Ge3Pd4Y2Zn (P-4m2) was studied in DFT-r2SCAN, where its interband ε2 (0.5 eV) equals 89, its interband ε2 (0.75 eV) equals 46, its interband ε2 (1 eV) equals 27, its interband ε2 (1.25 eV) equals 18, its interband ε2 (1.5 eV) equals 15 and its interband ε2 (2 eV) equals 12.

InIr2Mg2RhY3 (Amm2) was studied in DFT-r2SCAN, where its interband ε2 (0.5 eV) equals 67, its interband ε2 (0.75 eV) equals 44, its interband ε2 (1 eV) equals 35, its interband ε2 (1.25 eV) equals 32, its interband ε2 (1.5 eV) equals 30 and its interband ε2 (2 eV) equals 19.